Simulation summary

Cs2PbZnF6 (space group Fm-3m) was studied in hybrid DFT (HSE06), where its calculated energy band gap equals 5.8 eV.

Within hybrid DFT (HSE06), RbGaO2 (space group I-42d) is found to have an atomic volume of 16 Å^3/atom.

Within hybrid DFT (HSE06), CuAl4Si (space group R-3m) (constrained to the PtAl4Si lattice) is found to have a DOS near EF (about ±0.2 eV) of 0.272 states/eV per atom.

Within BLYP, Mg4S5O3 (space group R3) is found to have an atomic volume of 16 Å^3/atom.

ordered InP0.75Sb0.25 (space group Amm2) ((100) plane strained biaxially by +1.5%) was studied in DFT (PBEsol), where its atomic volume equals 28 Å^3/atom.

NbVN (space group P4/nmm) was studied in DFT (r2SCAN), where its mass density equals 7.507 g cm⁻³, its average nearest-neighbor distance equals 2.101 angstrom, its unit cell dimension a equals 3.067 angstrom, its unit cell dimension c equals 7.424 angstrom and its average distance from the V site to its first coordination shell equals 2.059 angstrom.

MgAgCl3 (space group R-3) was studied in DFT (r2SCAN), where its unit cell dimension a equals 6.522 angstrom, its unit cell dimension c equals 18.18 angstrom, its mass density equals 3.549 g cm⁻³ and its average nearest-neighbor distance equals 2.527 angstrom.

Within DFT (PBEsol), Lu4TeS5 (space group Pm) is found to have a conduction-band effective mass of 0.46 m₀.